Compound  Case  Theory  Remark  Enthalpy at 298 K relative to the separated reactants [kJ/mol]
pre-reactive complex in the gas-phase reaction of MoI$_{4}$ with CH$_{3}$CH(CH$_{3}$)OH forming Mo(CH$_{3}$CH(CH$_{3}$)O)I3 and HI  triplet electronic state  PW6B95-D3(BJ)//ωB97X-D3(BJ)  not checked against measurements  -62.9
reactant complex of the gas-phase abstraction Al(CH3CH(CH3)O)(CH3)2 + NH2 → Al(CH3CH(CH2)O)(CH3)2 + NH3  2S+1 = 2  ωB97M-V//ωB97X-D3(BJ)  not checked against measurements  -119.5
product complex of the gas-phase protolysis Ru(CH2CHCH2)2(cod) + HCl → Ru(CH2CHCH2)(cod)Cl + CH3CHCH2  singlet; cod: 1,5-cyclooctadiene  r²SCAN-D4//ωB97X-D3(BJ)  not checked against measurements  -66.5
intermediate of the gas-phase protolysis HfI4 + (CH3)2NNH2 → Hf(CH3N(CH3)NH)I3 + HI  total spin 0, its only reacting bonds being the reactant-side H-N and the product-side Hf-N  r²SCAN-D4//ωB97X-D3(BJ)  not checked against measurements  -11.8
product complex (PC) for the ligand exchange MoOF$_{4}$(g) + Al(C$_{2}$H$_{5}$)$_{3}$(g) → MoO(C$_{2}$H$_{5}$)F$_{3}$(g) + Al(C$_{2}$H$_{5}$)$_{2}$F(g)  singlet spin state  PW6B95-D3(BJ)//ωB97X-D3(BJ)  not checked against measurements  -216.8
product complex of the gas-phase ligand exchange Sb(N(CH3)2)3 + Zn(C2H5)2 → Sb(N(CH3)2)2(C2H5) + Zn(N(CH3)2)(C2H5)  singlet spin state  PBE0-D3(BJ)//ωB97X-D3(BJ)  not checked against measurements  -89.2
reactant complex of the gas-phase ligand exchange Rh(EtCp)(chd) + AlCl3 → Rh(chd)Cl + Al(EtCp)Cl2  singlet; chd: 1,3-cyclohexadiene  PW6B95-D3(BJ)//ωB97X-D3(BJ)  not checked against measurements  -86.9
Al(NH$_{2}$)$_{2}$Cl···NH$_{3}$ precursor complex on the gas-phase protolysis pathway to Al(NH$_{2}$)$_{3}$ + HCl  singlet spin state  r²SCAN-D4//ωB97X-D3(BJ)  not checked against measurements  -103.1
reactant complex of the gas-phase ligand exchange NbH3Cp2 + AlCl3 → NbH3CpCl + AlCpCl2  singlet spin state  ωB97M-V//ωB97X-D3(BJ)  not checked against measurements  -129.7
reactant complex of the gas-phase oxidative addition Ru(PhEt) + PH3 → RuH(PhEt)(PH2)  triplet; PhEt: ethylbenzene  r²SCAN-D4//ωB97X-D3(BJ) (ωB97X-V for some structures)  not checked against measurements  -172.8
intermediate complex in the ligand exchange Ni(CH$_{3}$)Cl + Al(CH$_{3}$)$_{3}$ → Ni(CH$_{3}$)$_{2}$ + Al(CH$_{3}$)$_{2}$Cl in the gas phase  triplet electronic state, with both the bonds the reaction breaks and those it forms  PBE0-D3(BJ)//ωB97X-D3(BJ)  not checked against measurements  -128.6
reactant complex (RC) for the ligand-exchange reaction WH$_{2}$Cl$_{3}$ + SiH$_{4}$ → WH$_{3}$Cl$_{2}$ + SiH$_{3}$Cl in the gas phase  2S+1 = 2  PBE0-D3(BJ)//ωB97X-D3(BJ)  not checked against measurements; a structure keeps a stray imaginary mode; strong spin-orbit coupling is left out  -19.5
reactant complex of the gas-phase oxidative addition NbHCp2 + SiH2Cl2 → NbH2(SiHCl2)Cp2  triplet electronic state  PBE0-D3(BJ)//ωB97X-D3(BJ)  not checked against measurements  -22.7
the reactant complex of the gas-phase protolysis Mo(N(CH3)2)4 + N2H4 → Mo(N(CH3)2)3(NH2NH) + HN(CH3)2  singlet  PBE0-D3(BJ)//ωB97X-D3(BJ)  not checked against measurements  -15.0
the product complex of the gas-phase protolysis Pt(MeCp)(CH3)3 + CH3SH → Pt(CH3S)(CH3)3 + MeCpH  singlet; MeCpH: 1-methylcyclopentadiene  PW6B95-D3(BJ)//ωB97X-D3(BJ)  not checked against measurements  5.6
reactant complex of the gas-phase ligand exchange Pt(CH3)2(cod) + AlI3 → Pt(CH3)(cod)I + Al(CH3)I2  singlet; cod: 1,5-cyclooctadiene  ωB97M-V//ωB97X-D3(BJ)  not checked against measurements  -94.4
reactant complex of the gas-phase oxidative addition RhCp(CO) + HF → RhHCpF(CO)  singlet spin state  PW6B95-D3(BJ)//ωB97X-D3(BJ)  not checked against measurements  -29.8
the product complex of the gas-phase ligand exchange WH(CH3)5 + BH3 → WH2(CH3)4 + BH2CH3  singlet  r²SCAN-D4//ωB97X-D3(BJ)  not checked against measurements  -158.4
product complex of the gas-phase protolysis MnCp2 + CH3OH → Mn(CH3O)Cp + CpH  sextet  r²SCAN-D4//ωB97X-D3(BJ)  not checked against measurements; a ground state's spin is unsure  -1.1
reactant complex (RC) of Al(N(CH$_{3}$)$_{2}$)3 + CH$_{3}$SH → Al(N(CH$_{3}$)$_{2}$)2(CH$_{3}$S) + HN(CH$_{3}$)$_{2}$, a gas-phase protolysis  singlet spin state  PBE0-D3(BJ)//ωB97X-D3(BJ)  not checked against measurements  -49.3
pre-reaction complex of the gas-phase insertion NiCl$_{2}$ + SiHCl → Ni(SiHCl$_{2}$)Cl  triplet electronic state  PBE0-D3(BJ)//ωB97X-D3(BJ)  not checked against measurements  -118.5
product complex of the gas-phase protolysis Ru(Me-amd)2(CO)2 + H2O2 → Ru(Me-amd)(OOH)(CO)2 + HMe-amd  singlet; HMe-amd: N,N'-dimethylacetamidine, Me-amd: N,N'-dimethylacetamidinate  ωB97M-V//ωB97X-D3(BJ)  not checked against measurements  -70.5
product complex (PC) for the ligand exchange Ta(CH$_{3}$)$_{3}$Br$_{2}$(g) + Al(CH$_{3}$)$_{3}$(g) → Ta(CH$_{3}$)$_{4}$Br(g) + Al(CH$_{3}$)$_{2}$Br(g)  singlet spin state  r²SCAN-D4//ωB97X-D3(BJ)  not checked against measurements  -54.4
AlH(CH$_{3}$)$_{2}$···PH$_{3}$ precursor complex on the gas-phase protolysis pathway to AlH(CH$_{3}$)(PH$_{2}$) + CH$_{4}$  singlet spin state  PBE0-D3(BJ)//ωB97X-D3(BJ)  not checked against measurements  -53.2